Simulation summary

Compound; Symmetry; Method; Remark; Result
BaCaH2O8P2; P21/c; DFT-r2SCAN; -; "elastic stiffness C11 113 GPa; elastic stiffness C12 45.6 GPa; elastic stiffness C13 31.8 GPa; elastic stiffness C22 135 GPa; elastic stiffness C23 55.8 GPa; elastic stiffness C33 86.4 GPa"
S8Ti4V; R-3m; DFT-r2SCAN; -; "elastic stiffness C11 159 GPa; elastic stiffness C12 33.3 GPa; elastic stiffness C13 28.1 GPa; elastic stiffness C33 86.9 GPa; elastic stiffness C44 38.9 GPa; elastic stiffness C14 -7.5 GPa"
Ca5InZn4; P4/mmm; DFT-r2SCAN; -; "elastic stiffness C11 56.7 GPa; elastic stiffness C12 25.1 GPa; elastic stiffness C13 28.4 GPa; elastic stiffness C33 56.2 GPa; elastic stiffness C44 35.8 GPa; elastic stiffness C66 35.2 GPa"
Y2ScRuGa3Ge2; Amm2; DFT-r2SCAN; -; "elastic stiffness C11 196 GPa; elastic stiffness C12 76.7 GPa; elastic stiffness C13 66.2 GPa; elastic stiffness C22 149 GPa; elastic stiffness C23 51.4 GPa; elastic stiffness C33 157 GPa"
Al2O14P4Sr; P-1; DFT-r2SCAN; -; "elastic stiffness C45 7.2 GPa; elastic stiffness C46 3.9 GPa; elastic stiffness C56 10.7 GPa"
Cu2Se3Ti; P21/m; r2SCAN+rVV10; -; "elastic stiffness C11 36.8 GPa; elastic stiffness C12 18.8 GPa; elastic stiffness C13 22.9 GPa; elastic stiffness C22 123 GPa; elastic stiffness C23 26.4 GPa; elastic stiffness C33 76.4 GPa"
Ba3CuTa2O9; C2/m; DFT-r2SCAN; elastically unstable; "elastic stiffness C44 -2.0 GPa; elastic stiffness C55 78.7 GPa; elastic stiffness C66 47.9 GPa; elastic stiffness C15 16.7 GPa; elastic stiffness C25 15.8 GPa; elastic stiffness C35 19.1 GPa"
AlCu4Ga3Sc2; P-4m2; DFT-r2SCAN; -; "elastic stiffness C11 120 GPa; elastic stiffness C12 96.9 GPa; elastic stiffness C13 106 GPa; elastic stiffness C33 141 GPa; elastic stiffness C44 44.1 GPa; elastic stiffness C66 53.8 GPa"
Al3Rh2RuSc3; P-62m; DFT-r2SCAN; -; "elastic stiffness C11 172 GPa; elastic stiffness C12 133 GPa; elastic stiffness C13 117 GPa; elastic stiffness C33 120 GPa; elastic stiffness C44 61.7 GPa"
Pd4Pt2Cu3; C2/m; DFT-r2SCAN; -; elastic stiffness C46 12.1 GPa
Ti4MoGa3; I4/mmm; DFT-r2SCAN; -; "elastic stiffness C11 245 GPa; elastic stiffness C12 50.6 GPa; elastic stiffness C13 132 GPa; elastic stiffness C33 173 GPa; elastic stiffness C44 99.5 GPa; elastic stiffness C66 16.5 GPa"
K3O8P2Pr; P21/m; DFT-r2SCAN; -; elastic stiffness C46 -2.0 GPa